compound & system & method & remark & ⁶⁷Zn NQCC (C_Q) [MHz] \\
\hline
InGaZnO₄ in a low-density amorphous state at 5.24 g/cm³ & Zn atom (bonded to 5 O; 2.62 Å from the defect) at interstitial H (charge -1; as a hydroxyl; nearest metals Zn at 2.6 Å, In at 2.7 Å, In at 2.7 Å, Ga at 3.0 Å and Ga at 3.3 Å) & LAK on r2SCAN geometries & such values missed their lab check; a learned potential made the glass; metals trap two of the electrons, and in HSE06 such forms are almost never as stable as charge +1; includes a lasting rearrangement of the glass & -33.7 \\